We ran r²SCAN-D4//ωB97X-D3(BJ) on the gas-phase dissociative electron attachment e⁻ + SbH2Ph → SbHPh⁻ + H (remark: not checked against measurements) and found that its thermodynamic threshold (T = 0 K) is 1.18 eV.
When the gas-phase EI fragmentation pathway C2H5F + e⁻ → [CH2F]⁺ + CH3 + 2e⁻ (parent molecule: fluoroethane) is calculated with PBE0-D3(BJ)//ωB97X-D3(BJ), the thermodynamic threshold (T = 0 K) is 12.98 eV.
We ran ωB97M-V//ωB97X-D3(BJ) on the dissociative attachment process e + NbCl4 → Cl + NbCl3⁻ in the gas phase (remark: not checked against measurements) and found that its thermodynamic threshold (T = 0 K) is 1.89 eV.
When the polar dissociation of an isolated CoF2(OH) molecule to CoF(OH)⁺ and F⁻ by electron impact is calculated with B2GP-PLYP-D3(BJ)//ωB97X-D3(BJ) (remark: not checked against measurements), the thermodynamic threshold (T = 0 K) is 9.80 eV.
We ran CCSD(T)//ωB97X-D3(BJ) on the gas-phase ion-pair formation e⁻ + WCl2(OH) → WCl(OH)⁺ + Cl⁻ + e⁻ (remark: not checked against measurements) and found that its thermodynamic threshold (T = 0 K) is 8.17 eV.
When the gas-phase electron-impact dissociative ionization Sb(OH)2 + e⁻ → OH⁺ + Sb(OH) + 2e⁻ is calculated with r²SCAN-D4//ωB97X-D3(BJ) (remark: not checked against measurements), the thermodynamic threshold (T = 0 K) is 16.33 eV.
We ran PBE0-D3(BJ)//ωB97X-D3(BJ) on the gas-phase electron-impact dissociative ionization InF(NH2) + e⁻ → NH2⁺ + InF + 2e⁻ (remark: not checked against measurements) and found that its thermodynamic threshold (T = 0 K) is 11.93 eV.
When the gas-phase dissociative electron attachment e⁻ + S(OMe)2 → S(OMe) + OCH3⁻ is calculated with r²SCAN-D4//ωB97X-D3(BJ) (remark: not checked against measurements), the thermodynamic threshold (T = 0 K) is 1.11 eV.
We ran r²SCAN-D4//ωB97X-D3(BJ) on the gas-phase dissociative ionization e⁻ + SiMe2(NEtMe) → SiMe(NEtMe)⁺ + CH3 + 2 e⁻ (remark: not checked against measurements) and found that its thermodynamic threshold (T = 0 K) is 9.28 eV.
When the polar dissociation of an isolated TiO(OH)2 molecule to TiO(OH)⁺ and OH⁻ by electron impact is calculated with r²SCAN-D4//ωB97X-D3(BJ) (remark: not checked against measurements), the thermodynamic threshold (T = 0 K) is 10.68 eV.
When the BiF4 + F⁺ + 2e⁻ channel in the electron ionization of gas-phase BiF5 is calculated with PBE0-D3(BJ)//ωB97X-D3(BJ) (remark: not checked against measurements), the thermodynamic threshold (T = 0 K) is 19.75 eV.
When the gas-phase dissociative ionization e⁻ + BMe2(NMe3) → BMe2 + NMe3⁺ + 2 e⁻ is calculated with r²SCAN-D4//ωB97X-D3(BJ) (remark: not checked against measurements), the thermodynamic threshold (T = 0 K) is 8.49 eV.
When the gas-phase dissociative ionization e⁻ + SnOI2 → SnI2⁺ (rearranged) + O + 2 e⁻ is calculated with B2GP-PLYP-D3(BJ)//ωB97X-D3(BJ) (remark: not checked against measurements), the thermodynamic threshold (T = 0 K) is 11.21 eV.
When the gas-phase DI channel e⁻ + GaF(OH) → 2e⁻ + Ga(OH)⁺ + F is calculated with r²SCAN-D4//ωB97X-D3(BJ) (remark: not checked against measurements), the thermodynamic threshold (T = 0 K) is 12.89 eV.
When the gas-phase ion-pair formation e⁻ + WOCl4(NCMe) → WCl4(NCMe)⁺ + O⁻ + e⁻ (NCMe: acetonitrile) is calculated with ωB97M-V//ωB97X-D3(BJ) (remark: not checked against measurements), the thermodynamic threshold (T = 0 K) is 11.53 eV.
We ran ωB97M-V//ωB97X-D3(BJ) on the gas-phase dissociative electron attachment e⁻ + Si(NMe2)2(NEtMe) → Si(NMe2)2 + NEtMe⁻ (remark: not checked against measurements) and found that its thermodynamic threshold (T = 0 K) is 1.29 eV.
When the gas-phase dissociative ionization e⁻ + Nb(SH)2 → Nb(SH)⁺ + SH + 2 e⁻ is calculated with CCSD(T)//ωB97X-D3(BJ) (remark: not checked against measurements), the thermodynamic threshold (T = 0 K) is 10.81 eV.
We ran ωB97M-V//ωB97X-D3(BJ) on the gas-phase electron-impact dissociative ionization Ru(CO)3(PH3) + e⁻ → PH3⁺ + Ru(CO)3 + 2e⁻ (remark: not checked against measurements) and found that its thermodynamic threshold (T = 0 K) is 11.33 eV.
We ran CCSD(T)//ωB97X-D3(BJ) on the gas-phase ion-pair formation e⁻ + Mg(OH)(OiPr) → Mg(OiPr)⁺ (rearranged) + OH⁻ + e⁻ (remark: not checked against measurements) and found that its thermodynamic threshold (T = 0 K) is 10.04 eV.
When the gas-phase DI channel e⁻ + InCl2(NH2) → 2e⁻ + InCl(NH2)⁺ + Cl is calculated with ωB97M-V//ωB97X-D3(BJ) (remark: not checked against measurements), the thermodynamic threshold (T = 0 K) is 11.29 eV.
When the gas-phase DI channel e⁻ + SiFBr3 → 2e⁻ + SiFBr2⁺ + Br is calculated with ωB97M-V//ωB97X-D3(BJ) (remark: not checked against measurements), the thermodynamic threshold (T = 0 K) is 11.75 eV.
We ran CCSD(T)//ωB97X-D3(BJ) on the gas-phase dissociative ionization e⁻ + ZrMe4 → ZrMe3 + CH3⁺ + 2 e⁻ (remark: not checked against measurements) and found that its thermodynamic threshold (T = 0 K) is 13.02 eV.
When the gas-phase dissociative ionization e⁻ + InMe(OiPr) → In(OiPr)⁺ + CH3 + 2 e⁻ is calculated with ωB97M-V//ωB97X-D3(BJ) (remark: not checked against measurements), the thermodynamic threshold (T = 0 K) is 8.86 eV.
We ran CCSD(T)//ωB97X-D3(BJ) on electron-induced heterolytic cleavage of gas-phase Ta(NH2) into the Ta cation and the NH2 anion (remark: not checked against measurements; an atom's spin-orbit lowering may be too small) and found that its thermodynamic threshold (T = 0 K) is 10.81 eV.